{"formula": "amorphous In-Ga-Zn oxide (In:Ga:Zn = 10:1:1)", "case": "O atom (neighbours Ga at 1.87 Å (which has 5 O), In at 2.09 Å (6 O), In at 2.19 Å (5 O)), defect-free, quenched sample 3", "xc": "DFT (r2SCAN)", "remark": "not checked against measurements; a learned potential made the glass", "O 1s binding energy shift without final-state effects, relative to the O average in the defect-free film [eV]": 0.00}
{"formula": "indium zinc oxide (amorphous, 1 In per 3 Zn)", "case": "O atom (bonded to 4 Zn; 3.61 Å from the defect) at interstitial H (charge -1; as a hydroxyl; nearest metals Zn at 2.2 Å, Zn at 2.3 Å, Zn at 2.4 Å, Zn at 2.6 Å and In at 2.8 Å)", "xc": "DFT (r2SCAN)", "remark": "not checked against measurements; a learned potential made the glass; it may ionize in a larger cell; metals trap two of the electrons, and in HSE06 such forms are almost never as stable as charge +1; without the cell's charged background, about 0.2 eV higher per unit of positive charge; with the core hole its sign may differ", "O 1s binding energy shift without final-state effects, relative to the O average in the defect-free film [eV]": 0.06, "initial-state O 1s core-level shift (CLS) from the same atom's binding energy in the pristine structure [eV]": 0.06}
{"formula": "InGaZnO4 quenched into the amorphous state at 3 K ps⁻¹", "case": "O atom (bonded to 3 In and 1 Ga; 2.60 Å from the defect) at an O vacancy holding one H (charge +1; as H on metal; the missing O was bonded to 2 In, 1 Ga and 1 Zn; nearest metals In at 2.1 Å, Zn at 2.2 Å, Ga at 2.2 Å, In at 2.8 Å and Ga at 3.3 Å)", "xc": "DFT (r2SCAN)", "remark": "not checked against measurements; a learned potential made the glass; includes a lasting rearrangement of the glass; without the cell's charged background, about 0.2 eV higher per unit of positive charge; with the core hole its sign may differ", "O 1s binding energy shift without final-state effects, relative to the O average in the defect-free film [eV]": 0.58, "initial-state O 1s core-level shift (CLS) from the same atom's binding energy in the pristine structure [eV]": 0.17}
{"formula": "HfO2 layer on the (110) surface of GaAs", "case": "model's only O atom bonded to one Ga and one Hf in the amorphous HfO2 in a stack", "xc": "PBEsol on HSE06 geometries", "remark": "atoms' shifts narrowly missed their lab check; one small model of the interface", "initial-state O 1s core-level shift relative to the mean line inside amorphous HfO2 [eV]": -1.00}
{"formula": "amorphous indium gallium zinc oxide with an atomic ratio of In:Ga:Zn = 1:3:2", "case": "O atom (bonded to 1 In, 2 Ga and 1 Zn; 3.13 Å from the defect) at interstitial H (charge -1; as H on metal; nearest metals Zn at 1.7 Å, Zn at 2.1 Å, Ga at 2.5 Å, In at 3.2 Å and Zn at 3.4 Å)", "xc": "DFT (r2SCAN)", "remark": "not checked against measurements; a learned potential made the glass; usually not the lowest form at this charge; without the cell's charged background, about 0.2 eV higher per unit of positive charge; with the core hole its sign may differ", "O 1s binding energy shift without final-state effects, relative to the O average in the defect-free film [eV]": 0.56, "initial-state O 1s core-level shift (CLS) from the same atom's binding energy in the pristine structure [eV]": 0.35}
{"formula": "amorphous Ga-Zn oxide (Ga:Zn = 1:5)", "case": "O atom (bonded to 4 Zn; 3.37 Å from the defect) at an O vacancy holding one H (charge +1; as H on metal; the missing O was bonded to 4 Zn; nearest metals Zn at 1.8 Å, Zn at 1.9 Å, Zn at 1.9 Å, Zn at 2.7 Å and Ga at 3.8 Å)", "xc": "DFT (r2SCAN)", "remark": "not checked against measurements; a learned potential made the glass; without the cell's charged background, about 0.2 eV higher per unit of positive charge; with the core hole its sign may differ", "O 1s binding energy shift without final-state effects, relative to the O average in the defect-free film [eV]": 0.24, "initial-state O 1s core-level shift (CLS) from the same atom's binding energy in the pristine structure [eV]": 0.08}
{"formula": "amorphous indium gallium zinc oxide with an atomic ratio of In:Ga:Zn = 3:1:2", "case": "O atom (bonded to 3 In and 1 Zn; 2.85 Å from the defect) at interstitial H (charge -1; as H on metal; nearest metals In at 1.8 Å, Ga at 2.2 Å, Zn at 2.3 Å, In at 3.1 Å and In at 3.3 Å)", "xc": "DFT (r2SCAN)", "remark": "not checked against measurements; a learned potential made the glass; usually not the lowest form at this charge; without the cell's charged background, about 0.2 eV higher per unit of positive charge; with the core hole its sign may differ", "O 1s binding energy shift without final-state effects, relative to the O average in the defect-free film [eV]": -0.14, "initial-state O 1s core-level shift (CLS) from the same atom's binding energy in the pristine structure [eV]": -0.36}
{"formula": "amorphous indium gallium zinc oxide with an atomic ratio of In:Ga:Zn = 2:1:2", "case": "O atom (bonded to 1 In and 3 Zn; 3.74 Å from the defect) at interstitial H (charge -1; as a hydroxyl; nearest metals Zn at 2.4 Å, Zn at 2.4 Å, Zn at 2.6 Å, In at 2.9 Å and In at 3.0 Å)", "xc": "DFT (r2SCAN)", "remark": "not checked against measurements; a learned potential made the glass; it may ionize in a larger cell; metals trap two of the electrons, and in HSE06 such forms are almost never as stable as charge +1; includes a lasting rearrangement of the glass; without the cell's charged background, about 0.2 eV higher per unit of positive charge; with the core hole its sign may differ", "O 1s binding energy shift without final-state effects, relative to the O average in the defect-free film [eV]": -0.23, "initial-state O 1s core-level shift (CLS) from the same atom's binding energy in the pristine structure [eV]": -0.05}
{"formula": "indium zinc oxide (amorphous, 2 In per 1 Zn)", "case": "O atom (bonded to 2 In and 2 Zn; to 1 In and 2 Zn without the defect; 2.63 Å from the defect) at an O vacancy holding two H (charge 0; as two H on metals; the missing O was bonded to 4 In; nearest metals In at 2.1 Å, In at 2.2 Å, In at 2.7 Å, In at 3.0 Å and In at 3.5 Å)", "xc": "DFT (r2SCAN)", "remark": "not checked against measurements; a learned potential made the glass; the structure isn't a minimum in HSE06; with the core hole its sign may differ", "O 1s binding energy shift without final-state effects, relative to the O average in the defect-free film [eV]": -0.11, "initial-state O 1s core-level shift (CLS) from the same atom's binding energy in the pristine structure [eV]": 0.46}
{"formula": "amorphous indium gallium zinc oxide with an atomic ratio of In:Ga:Zn = 1:1:4", "case": "O atom (bonded to 1 In, 1 Ga and 2 Zn; 2.67 Å from the defect) at interstitial H (charge +1; as a hydroxyl; nearest metals Zn at 2.4 Å, Ga at 2.5 Å, Zn at 2.7 Å, Zn at 2.7 Å and Zn at 2.7 Å)", "xc": "DFT (r2SCAN)", "remark": "not checked against measurements; a learned potential made the glass; includes a lasting rearrangement of the glass; without the cell's charged background, about 0.2 eV higher per unit of positive charge; with the core hole its sign may differ", "O 1s binding energy shift without final-state effects, relative to the O average in the defect-free film [eV]": 0.00, "initial-state O 1s core-level shift (CLS) from the same atom's binding energy in the pristine structure [eV]": 0.03}
{"formula": "indium gallium oxide (amorphous, 1 In per 1 Ga)", "case": "O atom (bonded to 1 In and 2 Ga; 3.44 Å from the defect) at interstitial H (charge -1; as a hydroxyl; nearest metals Ga at 2.5 Å, In at 2.7 Å, Ga at 2.8 Å, In at 3.1 Å and Ga at 3.3 Å)", "xc": "DFT (r2SCAN)", "remark": "not checked against measurements; a learned potential made the glass; it may ionize in a larger cell; metals trap two of the electrons, and in HSE06 such forms are almost never as stable as charge +1; includes a lasting rearrangement of the glass; without the cell's charged background, about 0.2 eV higher per unit of positive charge; with the core hole its sign may differ", "O 1s binding energy shift without final-state effects, relative to the O average in the defect-free film [eV]": -0.22, "initial-state O 1s core-level shift (CLS) from the same atom's binding energy in the pristine structure [eV]": -0.65}
{"formula": "amorphous indium gallium zinc oxide with an atomic ratio of In:Ga:Zn = 2:1:1", "case": "O atom (bonded to 2 In and 1 Zn; 3.76 Å from the defect) at interstitial H (charge -1; as a hydroxyl; nearest metals Ga at 2.3 Å, Zn at 2.5 Å, In at 2.7 Å, In at 2.8 Å and Zn at 2.8 Å)", "xc": "DFT (r2SCAN)", "remark": "not checked against measurements; a learned potential made the glass; it may ionize in a larger cell; metals trap two of the electrons, and in HSE06 such forms are almost never as stable as charge +1; includes a lasting rearrangement of the glass; without the cell's charged background, about 0.2 eV higher per unit of positive charge; with the core hole its sign may differ", "O 1s binding energy shift without final-state effects, relative to the O average in the defect-free film [eV]": -0.02, "initial-state O 1s core-level shift (CLS) from the same atom's binding energy in the pristine structure [eV]": 0.23}
{"formula": "Ga2O3 with an amorphous structure", "case": "O atom (bonded to 3 Ga; to 4 Ga without the defect; 2.02 Å from the defect) at an O vacancy (charge +2; the missing O was bonded to 3 Ga; nearest metals Ga at 2.2 Å, Ga at 2.3 Å, Ga at 2.7 Å, Ga at 3.3 Å and Ga at 3.8 Å)", "xc": "DFT (r2SCAN)", "remark": "not checked against measurements; a learned potential made the glass; without the cell's charged background, about 0.2 eV higher per unit of positive charge; with the core hole its sign may differ", "O 1s binding energy shift without final-state effects, relative to the O average in the defect-free film [eV]": 0.63, "initial-state O 1s core-level shift (CLS) from the same atom's binding energy in the pristine structure [eV]": 0.82}
{"formula": "amorphous In-Zn oxide (In:Zn = 5:1)", "case": "O atom (neighbours In at 2.12 Å (which has 4 O), In at 2.14 Å (5 O), In at 2.29 Å (6 O), In at 2.36 Å (6 O); 2.42 Å from the defect) at an O vacancy holding two H (charge 0; as two H on metals; the missing O was bonded to 3 In; nearest metals In at 2.0 Å, In at 2.1 Å, In at 2.3 Å, In at 2.8 Å and In at 3.3 Å)", "xc": "DFT (r2SCAN)", "remark": "not checked against measurements; a learned potential made the glass; with the core hole its sign may differ", "O 1s binding energy shift without final-state effects, relative to the O average in the defect-free film [eV]": 0.44, "initial-state O 1s core-level shift (CLS) from the same atom's binding energy in the pristine structure [eV]": -0.18}